Simulation summary

compound & symmetry & system & method & remark & formation energy with Fermi level in mid gap [eV] \\
\hline
monoclinic InAl$_2$As$_3$ & Cc, no. 9 & Tm substitutional on In (TmIn), defect formation energy minimized over growth conditions & r²SCAN+rVV10 with HSE06 band edges & - & 1.89 \\
cubic strontium titanium oxide & Pm-3m, no. 221 & O monovacancy (VO), defect formation energy minimized over growth conditions & r²SCAN with HSE06 band edges & further charges may be stable; The perfect crystal gains by a distortion that a defect or a carrier set off in another calculation, so it is probably unstable at 0 K, and these numbers are for the undistorted form & -3.12 \\
monoclinic PdSe$_2$O$_5$ & C2/c, no. 15 & N substitutional on O (NO), Wyckoff site 8f, x = 0.13, y = 0.23, z = 0.51, chemical potentials fixed by the decomposition phases & r²SCAN+rVV10 with HSE06 band edges & - & 3.56 \\
triclinic Cu$_2$WO$_4$ & P-1, no. 2 & H interstitial defect (H$_{\mathrm{i}}$), defect formation energy minimized over growth conditions & r²SCAN with HSE06 band edges & - & 1.26 \\
hexagonal ordered In$_{0.25}$Ga$_{0.75}$Se & P6$_3$mc, no. 186 & Ga monovacancy (VGa), Wyckoff position 2a at (0, 0, 0.08), chemical potentials most favourable to the defect & r²SCAN+rVV10 with HSE06 band edges & - & 0.96 \\
tetragonal AgGaSiSe$_4$ & I-4, no. 82 & N substitutional on Se (NSe), defect formation energy minimized over growth conditions & r²SCAN+rVV10 with HSE06 band edges & - & 2.20 \\
cubic Sc$_3$Ga$_5$O$_{12}$ & Ia-3d, no. 230 & H interstitial defect (H$_{\mathrm{i}}$), defect formation energy minimized over growth conditions & r²SCAN with HSE06 band edges & - & 0.84 \\
β-lanthanum disulphide & - & N substitutional on S (NS), 4c site (0.1, 0.25, 0.66), most favorable growth conditions for this defect & r²SCAN with HSE06 band edges & - & 3.00 \\
monoclinic YScO$_2$Se & P2$_1$/m, no. 11 & Y on the Sc site (YSc), defect formation energy minimized over growth conditions & r²SCAN with HSE06 band edges & - & 0.07 \\
monoclinic SrSn(PO$_4$)$_2$ & C2/c, no. 15 & N substitutional on O (NO), 8f (0.16, 0.46, 0.4), growth conditions giving the lowest defect formation energy & r²SCAN with HSE06 band edges & - & 2.62 \\
hexagonal CaAgP & P-62m, no. 189 & La substitutional on Ca (LaCa), defect formation energy minimized over growth conditions & r²SCAN with HSE06 band edges & - & 0.79 \\
orthorhombic CsAs$_2$Se$_3$ & Pnma, no. 62 & N substitutional on Se (NSe), defect on 8d at 0.12, 0.51, 0.34, under the growth conditions where it forms most easily & r²SCAN+rVV10 with HSE06 band edges & - & 2.29 \\
monoclinic Ge$_2$SiS$_4$ & P2$_1$/c, no. 14 & Si monovacancy (VSi), defect formation energy minimized over growth conditions & r²SCAN+rVV10 with HSE06 band edges & further charges may be stable & 1.51 \\
Cs3LiTi7O16 & P1 & Li on Ti's site, site 1a at 0.2 0.1 0.62, in the growth that favours it most & r²SCAN with HSE06 band edges & - & 1.33 \\
β-germanium disulphide & - & As substitutional on Ge (AsGe), 4e (0.34, 0.5, 0.7), under optimal growth conditions for forming this defect & r²SCAN+rVV10 with HSE06 band edges & - & 1.00 \\
monoclinic BiSe$_2$ (bismuth diselenide) & C2/m, no. 12 & Br substitutional on Se (BrSe), 4i site, fractional coordinates 0.35, 0, 0.39, growth regime where this defect forms most readily & r²SCAN+rVV10 with HSE06 band edges & - & 0.58 \\